First-principles data

With HSE, we obtain for the (O_N–Ti_Al) defect complex in aluminium nitride (AlN) (charge -1, spin 3/2, about C1 symmetry, nucleus: Al with 1 O at 1.80 Å and 3 N at 1.86 to 1.88 Å, 3.21 Å from the atom with the most spin) (remark: the isotropic part lacks core polarization) an isotropic ²⁷Al hyperfine coupling a of 8.31 MHz and an axial ²⁷Al hyperfine coupling b (A∥ = a + 2b) of 0.57 MHz.